DFT results

With r2SCAN+rVV10, we obtain for B1-phase AlN with Sc occupying 41.7% of cation sites (zero external stress, random alloy modelled by one Al28Sc20N48 SQS) (remark: this method missed its lab check) an energy relative to the wurtzite phase of 40.0 meV per formula unit.
Calculations on layered hexagonal AlN co-doped with 8.33 cat% Ca and 8.33 cat% Hf, held flat (zero external stress, random alloy modelled by one Al40Ca4Hf4N48 SQS) with HSE06 on r2SCAN+rVV10 geometries (remark: not checked against measurements) yield an energy relative to the wurtzite phase of 188.7 meV per formula unit.
With r2SCAN+rVV10, we obtain for B1-phase AlN with Mg occupying 33.3% and V occupying 16.7% of cation sites (zero external stress, random alloy modelled by one Al24Mg16V8N48 SQS) (remark: this method missed its lab check) an energy relative to the wurtzite phase of 46.1 meV per formula unit.
With LDA, we obtain for rs-Al0.75Sc0.25N with 12.5% Ti and 4.17% charge-compensating vacancies on the cation sites (zero external stress, random alloy modelled by one Al28Sc12Ti6N48 SQS) (remark: the same calculation in r2SCAN+rVV10 missed its lab check) an energy relative to the wurtzite phase of -54.5 meV per formula unit.
Calculations on rock salt Zn0.67Mg0.33O with Y on 8.33% of the cation sites and compensating vacancies on 4.17% of the cation sites (stress-free, one quasi-random Zn26Mg16Y4O48 cell) with PBEsol (remark: the same calculation in r2SCAN+rVV10 missed its lab check) yield an energy relative to the wurtzite phase of 1.8 meV per formula unit.
With r2SCAN, we obtain for Ga-doped layered hexagonal Al0.75Sc0.25N (50% of cation sites, layers held flat) (zero external stress, random alloy modelled by one Ga24Sc12Al12N48 SQS) (remark: not checked against measurements) an energy relative to the wurtzite phase of 246.5 meV per formula unit.
With HSE06 on r2SCAN+rVV10 geometries, we obtain for layered hexagonal (held flat) AlN with Ca on 18.8% of the cation sites and compensating vacancies on 6.25% of the N sites (stress-free, one quasi-random Al39Ca9N45 cell) (remark: not checked against measurements) an energy relative to the wurtzite phase of 178.9 meV per formula unit.
With r2SCAN+rVV10, we obtain for B1-phase AlN with Lu occupying 25% of cation sites (zero external stress, random alloy modelled by one Al36Lu12N48 SQS) (remark: this method missed its lab check) an energy relative to the wurtzite phase of 293.9 meV per formula unit.
With PBEsol, we obtain for rock salt GaN with Hf on 6.25% of the cation sites and compensating vacancies on 2.08% of the cation sites (stress-free, one quasi-random Ga44Hf3N48 cell) (remark: the same calculation in r2SCAN+rVV10 missed its lab check) an energy relative to the wurtzite phase of 687.7 meV per formula unit.
With r2SCAN, we obtain for In-doped layered hexagonal Al0.67Sc0.33N (16.7% of cation sites, layers held flat) (zero external stress, random alloy modelled by one Al24Sc16In8N48 SQS) (remark: not checked against measurements) an energy relative to the wurtzite phase of 133.3 meV per formula unit.
With r2SCAN, we obtain for B1-phase ZnO with Li occupying 25% and Sc occupying 25% of cation sites (zero external stress, random alloy modelled by one Zn24Li12Sc12O48 SQS) (remark: the same calculation in r2SCAN+rVV10 missed its lab check) an energy relative to the wurtzite phase of -94.3 meV per formula unit.
Calculations on Cd-doped layered hexagonal ZnO (8.33% of cation sites, layers held flat) (zero external stress, random alloy modelled by one Zn44Cd4O48 SQS) with LDA (remark: not checked against measurements) yield an energy relative to the wurtzite phase of 119.8 meV per formula unit.